First-principles data

[RPBE//r2SCAN+rVV10] OH-terminated α-cristobalite SiO2(101) with 4.9 OH nm⁻² as single silanols, reaction O-Y(MeCp)2* + H2O → O-Y(MeCp)(OH)* + MeCpH (co-reactant's ligand exchange; following O-H* + Y(MeCp)3 → O-Y(MeCp)2* + MeCpH; the grafted Y is bonded to one O and one OH of the surface), simulation box cross-sectional area: 1.63 nm2 (remark: r2SCAN+rVV10 missed its lab check on barriers; the path ends above the lowest product, and the step's own rise may be far lower): overall energy barrier including desorption (largest rise from any state to a subsequent one) = 0.87 eV